DFT results

VZrC in C2/m, monoclinic, on the lattice of ZrTiC; r²SCAN+SOC; density of states within about 0.2 eV of the Fermi level: 0.818 states/eV per atom